Within r2SCAN+rVV10//rev-vdW-DF2, Ru(PF₃)_ad → Ru_ad + PF₃_ad on P/Ru(0001) (5.9 preadsorbed P atoms/nm²) (simulation cell of 1.02 nm² in the surface plane) (remark: the same calculation in rev-vdW-DF2 missed its lab check on clean surfaces' barriers; the surface itself rearranges; the barrier may be too low, as DFT didn't follow the whole path; the clean surface's value is doubtful) is found to have an E_TS(covered) − E_TS(clean), both relative to the gas phase of 0.35 eV.

the reaction Mo(C6H6)2* + O* → Mo(C6H6)* + cyclo[CH(O)CHCHCHCHCH]* on Mo(110) precovered with 9.1 O per nm² (1.75 nm² cell) was studied in rev-vdW-DF2 (remark: this method missed its lab check on clean surfaces' barriers; the barrier may be far too high, as the path may not begin at the reactant's lowest pose; a lower path, on which other bonds change too, may exist; the clean surface's value is doubtful; DFT didn't follow the whole path; the clean surface's cell may differ in width; it binds differently on the clean surface), where its E_TS(covered) − E_TS(clean), both relative to the gas phase equals 1.02 eV.